| Formula | Case | Functional | Remark | Result |
|---|---|---|---|---|
| NH3* → NH2* + H* on Ru(10-15) precovered with 8.9 O/nm² | surface cell area 1.35 nm² | rev-vdW-DF2 | the barrier may be too high, as the path starts above the reactants' lowest state; the layer rearranges into a higher form than its reference, and a lower one may exist; the search may have missed a lower arrangement of the layer | d(N–H) at the transition state for the bond being cleaved 1.51 Å; rigid-slab imaginary frequency at the first-order saddle point, given as a positive number 1077 cm^-1; Q_ads^TS (Bader, net) -0.01 e; zero-point energy contribution to the forward activation barrier -0.18 eV |
| N2H4(a) → NH2NH(a) + H(a) on the Ni(111) facet | - | rev-vdW-DF2 | - | d(N–H) at the transition state for the bond being cleaved 1.57 Å; rigid-slab imaginary frequency at the first-order saddle point, given as a positive number 1035 cm^-1; Q_ads^TS (Bader, net) -0.19 e; zero-point energy contribution to the forward activation barrier -0.26 eV |
| the reaction TiCp(NH)Cl2* → TiCpNCl2* + H* on N/Ti-terminated TiN(100) | - | rev-vdW-DF2 | - | d(N–H) at the transition state for the bond being cleaved 1.44 Å; rigid-slab imaginary frequency at the first-order saddle point, given as a positive number 1097 cm^-1; Q_ads^TS (Bader, net) -0.82 e; zero-point energy contribution to the forward activation barrier -0.14 eV |
| surface reaction NH_ad → H_ad + N_ad on Ir(111) in the presence of 7.8 coadsorbed NH per nm² | surface cell area 1.03 nm² | rev-vdW-DF2 | - | d(N–H) at the transition state for the bond being cleaved 1.41 Å; rigid-slab imaginary frequency at the first-order saddle point, given as a positive number 1137 cm^-1; Q_ads^TS (Bader, net) -0.64 e; zero-point energy contribution to the forward activation barrier -0.17 eV |
| the reaction N2H4* + F* → NH2NH* + HF* on Rh(111) | - | rev-vdW-DF2 | - | d(N–H) at the transition state for the bond being cleaved 1.70 Å; hydrogen-fluorine distance in the activated complex (bond being formed) 0.98 Å; rigid-slab imaginary frequency at the first-order saddle point, given as a positive number 127 cm^-1; Q_ads^TS (Bader, net) -0.26 e; zero-point energy contribution to the forward activation barrier -0.06 eV |
| the reaction HN(CH3)2* → N(CH3)2* + H* on Si-terminated CoSi2(111) | - | rev-vdW-DF2 | - | d(N–H) at the transition state for the bond being cleaved 1.55 Å; rigid-slab imaginary frequency at the first-order saddle point, given as a positive number 921 cm^-1; Q_ads^TS (Bader, net) -0.46 e; zero-point energy contribution to the forward activation barrier -0.26 eV |
| the reaction NH3* → NH2* + H* on Mo(110) precovered with 1.8 CH2CHCH2 per nm² | 1.12 nm² cell | rev-vdW-DF2 | - | d(N–H) at the transition state for the bond being cleaved 1.32 Å; rigid-slab imaginary frequency at the first-order saddle point, given as a positive number 1270 cm^-1; Q_ads^TS (Bader, net) -0.34 e; zero-point energy contribution to the forward activation barrier -0.19 eV |
| H transfer from N2H4* to hfac* to form Hhfac* and NH2NH* on the Cu(111) surface | Hhfac: hexafluoroacetylacetone (enol), hfac: hexafluoroacetylacetonate | rev-vdW-DF2 | - | d(N–H) at the transition state for the bond being cleaved 1.67 Å; oxygen-hydrogen distance in the activated complex (bond being formed) 1.05 Å; rigid-slab imaginary frequency at the first-order saddle point, given as a positive number 223 cm^-1; Q_ads^TS (Bader, net) -0.53 e; zero-point energy contribution to the forward activation barrier -0.05 eV |
| bond-breaking step that turns adsorbed NHNH into adsorbed NHN plus hydrogen adatom on Hf/N-terminated HfN(100) | - | rev-vdW-DF2 | the program warned about an electronic state | d(N–H) at the transition state for the bond being cleaved 1.61 Å; rigid-slab imaginary frequency at the first-order saddle point, given as a positive number 898 cm^-1; Q_ads^TS (Bader, net) -1.21 e; zero-point energy contribution to the forward activation barrier -0.17 eV |
| Mo(NH2)(CO)2* dissociation to Mo(NH)(CO)2* and H* on the Mo/N termination of β-Mo2N(001) | - | rev-vdW-DF2 | - | d(N–H) at the transition state for the bond being cleaved 1.33 Å; rigid-slab imaginary frequency at the first-order saddle point, given as a positive number 1113 cm^-1; Q_ads^TS (Bader, net) -1.81 e; zero-point energy contribution to the forward activation barrier -0.18 eV |
| adsorbed NH3 + adsorbed Cl → adsorbed NH2 + adsorbed HCl on Ru/Si-terminated CsCl-type RuSi(110) | - | rev-vdW-DF2 | - | d(N–H) at the transition state for the bond being cleaved 1.93 Å; hydrogen-chlorine distance in the activated complex (bond being formed) 1.34 Å; rigid-slab imaginary frequency at the first-order saddle point, given as a positive number 145 cm^-1; Q_ads^TS (Bader, net) -0.62 e; zero-point energy contribution to the forward activation barrier -0.14 eV |
| the reaction Ta(NH)Br* → TaNBr* + H* on N-terminated ε-TaN(10-11) | - | rev-vdW-DF2 | - | d(N–H) at the transition state for the bond being cleaved 1.30 Å; rigid-slab imaginary frequency at the first-order saddle point, given as a positive number 1262 cm^-1; Q_ads^TS (Bader, net) 0.07 e; zero-point energy contribution to the forward activation barrier -0.15 eV |
| bond-breaking step that turns adsorbed CH3NH into adsorbed CH3N plus hydrogen adatom on Al/Rh-terminated RhAl(110) | - | rev-vdW-DF2 | - | d(N–H) at the transition state for the bond being cleaved 1.38 Å; rigid-slab imaginary frequency at the first-order saddle point, given as a positive number 1168 cm^-1; Q_ads^TS (Bader, net) -1.03 e; zero-point energy contribution to the forward activation barrier -0.21 eV |
| CH3C(NH)NH2(a) → CH3C(N)NH2(a) + H(a) on the Co(0001) facet | - | rev-vdW-DF2 | - | d(N–H) at the transition state for the bond being cleaved 1.45 Å; rigid-slab imaginary frequency at the first-order saddle point, given as a positive number 1104 cm^-1; Q_ads^TS (Bader, net) -0.54 e; zero-point energy contribution to the forward activation barrier -0.18 eV |
| the reaction HN(CH3)2* → N(CH3)2* + H* on Al/Co-terminated CoAl(110) | - | rev-vdW-DF2 | - | d(N–H) at the transition state for the bond being cleaved 1.40 Å; rigid-slab imaginary frequency at the first-order saddle point, given as a positive number 1044 cm^-1; Q_ads^TS (Bader, net) -0.40 e; zero-point energy contribution to the forward activation barrier -0.22 eV |
| dissociation of adsorbed CH3NH2 into CH3NH* and H* on Si-terminated t-MoSi2(112) (tetragonal) | - | rev-vdW-DF2 | - | d(N–H) at the transition state for the bond being cleaved 1.50 Å; rigid-slab imaginary frequency at the first-order saddle point, given as a positive number 1125 cm^-1; Q_ads^TS (Bader, net) -0.59 e; zero-point energy contribution to the forward activation barrier -0.22 eV |